DFT results

diamond cubic Si in Fd-3m, In on Si's site next to interstitial Si, charge 0, spin 1/2, about Cs symmetry, nucleus: Si with 6 Si at 2.46 to 2.80 Å and 1 In at 2.52 Å, part of the defect and with the most spin by hybrid DFT (HSE06) (remark: probably depends on the cell's size; the isotropic part lacks core polarization) -> principal ²⁹Si hyperfine value (smallest in size) -8.68 MHz, principal ²⁹Si hyperfine value (middle in size) -8.72 MHz, principal ²⁹Si hyperfine value (largest in size) -68.1 MHz
S in place of Al at the RuAl(110) / TiN(111) (Ti-terminated) coincidence interface, one solute atom per 1.64 nm², matched at 13:21 surface cells, rotated by 11.3°, TiN strained by 1.7% and -1.2% by DFT (r2SCAN) (remark: this method missed its lab check; an idealized interface, with no sites tried inside the TiN; the conductor would break within itself first) -> Rice-Wang change in the work of separation per solute atom (negative if embrittling) (solute on the TiN fracture surface) -0.86 eV, change in the work of separation per area (solute on the TiN fracture surface) -0.08 J/m²
bare AlN(10-10), O atom (bonded to C, and to Al of the surface) of intact adsorbed acetic acid, coverage 1.08 per nm² by HSE06 ΔSCF on r²SCAN+rVV10 geometries (remark: not checked against measurements; at best metastable, as a reacted form is lower) -> core-level O 1s binding-energy shift (relative to O bonded to C in gaseous AcOH) -3.00 eV
β-N4Si3, Ag_{Si} center, net spin 3 μB at charge 0 and 2 μB at charge -1 by DD-r²SCAN (remark: from an extrapolated curve; such barriers missed their lab check, and real ones can be far lower) -> classical capture barrier from the configuration-coordinate curves (hole capture at charge -1) 0.34 eV
aqueous Si–Cl bond breaking by H2O with NH3 as promoter in Si(SiH3)3–Cl (cluster model for Si following halogen-based etching), 3 further explicit waters, etchant at 1 mol/L, associative path by ωB97M-V/C-PCM//B3LYP-D4 (remark: this method missed its lab check; rough, as its top isn't a saddle) -> Gibbs energy barrier at 25 °C (largest rise from the reactants or any minimum reached first) 34.0 kJ/mol, log10 of the Eyring rate per bond in s⁻¹ (25 °C, 1 mol/L of etchant) 6.8
dissociative electron attachment to gas-phase NbOF yielding O⁻ and NbF by ωB97M-V//ωB97X-D3(BJ) (remark: not checked against measurements; unsure, as CCSD(T) disagrees) -> thermochemical threshold energy at 0 K 5.88 eV
single gas-phase pair of neutral N and Ne atoms, lowest electronic state found, spin-unrestricted by scalar-relativistic ωB97M-V (remark: unlike r2SCAN's) -> net number of unpaired spins (1.5 Å apart) 1
a-Al2O3 slab with 7.2 surface OH per nm², reaction O-[C5H15N2Si]* + MoO2Cl2 → O-MoO2Cl* + [C5H15N2Si]Cl at a full inhibitor layer of tris(dimethylamino)(methyl)silane (bound by SiMe(NMe2)3 + H* → SiC5H15N2* + C2H7N; 1.8 per nm²), less one molecule per cell,, 1.11 nm² cell by r²SCAN+rVV10 (remark: not checked against measurements; an unconfirmed saddle; one patch of a glass that a learned potential made; the slab has a lower form) -> transition-state energy (relative to the separated reactants) -0.42 eV, activation barrier (from the adsorbed state) 1.11 eV
gas-phase ion-pair formation e⁻ + In(C5Me5)Me → In(C5Me5)⁺ + CH3⁻ + e⁻ by PBE0-D3(BJ)//ωB97X-D3(BJ) (remark: not checked against measurements) -> thermochemical threshold energy at 0 K 7.12 eV
fragmentation of gaseous IrF2(OH) into IrF2 and OH⁻ upon electron capture by B2GP-PLYP-D3(BJ)//ωB97X-D3(BJ) (remark: not checked against measurements) -> thermochemical threshold energy at 0 K 0.86 eV
gas-phase ion-pair dissociation e⁻ + CHFCl → CHCl⁺ + F⁻ + e⁻ by PBE0-D3(BJ)//ωB97X-D3(BJ) (remark: not checked against measurements) -> thermochemical threshold energy at 0 K 10.82 eV
alpha-quartz GeO2, F_{i} center, with the pure elements as reservoirs by rev-vdW-DF2 with HSE06 band edges (remark: a lower state may be missing; not checked against measurements) -> formation energy with Fermi level in mid gap -0.13 eV, most stable charge with Fermi level in mid gap -1 e